Calculated properties

Q: What does GFN1-xTB (tight binding) give for NbMo3S4Se4 [P3m1, trigonal] (biaxial ε∥ = +4.5%, (0001) plane) (remark: doubtful: it relaxed to a cell whose proportions differ from the given one's by over 8%)?
A: The density of electronic states g(E) within roughly 0.4 eV on either side of the Fermi level is 0.329 states/eV per atom, the strain energy is 34.00 meV atom⁻¹ and the average in-plane stress (σxx + σyy)/2 (tensile > 0) is 6.082 GPa.

Q: What does PBE give for Hf3Mo3CN5 [P2/m] (on the lattice of Hf3Zr3CN5)?
A: The density of electronic states g(E) within roughly 0.4 eV on either side of the Fermi level is 0.447 states/eV per atom.

Task: estimate the PBEsol result for ZrSi5C3Ge3 [Pm, monoclinic].
Answer: density of electronic states g(E) within roughly 0.4 eV on either side of the Fermi level 0.310 states/eV per atom

Task: estimate the LDA result for Lu4PdGe8 [Pmm2, orthorhombic] (at a pressure of 5 GPa).
Answer: density of electronic states g(E) within roughly 0.4 eV on either side of the Fermi level 0.332 states/eV per atom

Task: estimate the r2SCAN result for PbGe11 [P3m1, trigonal].
Answer: density of electronic states g(E) within roughly 0.4 eV on either side of the Fermi level 0.098 states/eV per atom

Q: What does PBEsol give for Ga2AlN2P [P3m1, trigonal]?
A: The density of electronic states g(E) within roughly 0.4 eV on either side of the Fermi level is 0.067 states/eV per atom.

Task: estimate the rVV10 result for NbWTa2S3Te3Se2 [P3m1] (-3% biaxial strain in the (0001) plane).
Answer: density of electronic states g(E) within roughly 0.4 eV on either side of the Fermi level 0.695 states/eV per atom and average in-plane stress (σxx + σyy)/2 (tensile > 0) -5.209 GPa

Q: What does LAK give for ZrVSe4 [Pc] (+1.6% biaxial strain in the (001) plane)?
A: The density of electronic states g(E) within roughly 0.4 eV on either side of the Fermi level is 0.260 states/eV per atom, the spin polarization near the Fermi level is 69.07 % and the highest spin moment of any atom is 1.589 μ_B.

Q: What does PBE give for CsTlOs4O12 [I-4m2]?
A: The density of electronic states g(E) within roughly 0.4 eV on either side of the Fermi level is 0.542 states/eV per atom.

Q: What does LDA (VWN) give for FeCoNi2B4 [Cm, monoclinic]?
A: The density of electronic states g(E) within roughly 0.4 eV on either side of the Fermi level is 0.489 states/eV per atom, the spin polarization near the Fermi level is -8.28 % and the highest spin moment of any atom is 0.892 μ_B.

Q: What does PBE give for WMo3N4 [P3m1, trigonal] (P3m1-type order, 12% pairs of dissimilar atoms)?
A: The density of electronic states g(E) within roughly 0.4 eV on either side of the Fermi level is 0.379 states/eV per atom.

Task: estimate the LDA result for ScBAs2 [Cm, monoclinic].
Answer: density of electronic states g(E) within roughly 0.4 eV on either side of the Fermi level 0.257 states/eV per atom

Task: estimate the r2SCAN result for Fe2CoPt [Amm2, orthorhombic].
Answer: density of electronic states g(E) within roughly 0.4 eV on either side of the Fermi level 0.801 states/eV per atom, spin polarization near the Fermi level -67.70 % and highest spin moment of any atom 3.160 μ_B

Q: What does r2SCAN give for In5GaAl2N6Sb2 [Pm, monoclinic]?
A: The density of electronic states g(E) within roughly 0.4 eV on either side of the Fermi level is 0.133 states/eV per atom.

Q: What does PBEsol give for TiV3O8 [P2/m, monoclinic] (at a pressure of 10 GPa)?
A: The density of electronic states g(E) within roughly 0.4 eV on either side of the Fermi level is 0.465 states/eV per atom, the spin polarization near the Fermi level is 72.69 % and the highest spin moment of any atom is 1.085 μ_B.

Task: estimate the PBEsol result for HfZrTi2Ge4Si4 [C2] (-1.2% uniaxial strain along [100]).
Answer: density of electronic states g(E) within roughly 0.4 eV on either side of the Fermi level 0.332 states/eV per atom, strain energy 2.539 meV atom⁻¹ and tension-positive uniaxial stress -4.121 GPa

Task: estimate the PBEsol result for Ru2Cu5Al5 [R3] (+2% biaxial strain in the (0001) plane).
Answer: density of electronic states g(E) within roughly 0.4 eV on either side of the Fermi level 0.451 states/eV per atom

Task: estimate the r2SCAN result for TaW3Mo2N6 [P3m1] (-1.6% biaxial strain in the (0001) plane).
Answer: density of electronic states g(E) within roughly 0.4 eV on either side of the Fermi level 0.471 states/eV per atom, strain energy 11.91 meV atom⁻¹ and average in-plane stress (σxx + σyy)/2 (tensile > 0) -11.74 GPa

Task: estimate the WC result for CoPtSi2 [Pm] (at 12 GPa).
Answer: density of electronic states g(E) within roughly 0.4 eV on either side of the Fermi level 0.233 states/eV per atom

Task: estimate the r2SCAN result for ScMn4Al8 [I4/mmm, tetragonal].
Answer: density of electronic states g(E) within roughly 0.4 eV on either side of the Fermi level 0.566 states/eV per atom

Task: estimate the WC result for MoAl5 [P6322, hexagonal].
Answer: density of electronic states g(E) within roughly 0.4 eV on either side of the Fermi level 0.196 states/eV per atom

Task: estimate the MS2 result for Td-WTe2 (biaxial ε∥ = -3.6%, (001) plane).
Answer: density of electronic states g(E) within roughly 0.4 eV on either side of the Fermi level 0.240 states/eV per atom

Task: estimate the PBE result for WVO4 [Cmmm, orthorhombic] (uniaxial strain ε = -3% along [100]).
Answer: density of electronic states g(E) within roughly 0.4 eV on either side of the Fermi level 0.557 states/eV per atom and highest spin moment of any atom 1.089 μ_B

Task: estimate the LDA result for Cu3Zn3OS5 [P3m1, trigonal] (at a pressure of 3 GPa).
Answer: density of electronic states g(E) within roughly 0.4 eV on either side of the Fermi level 0.235 states/eV per atom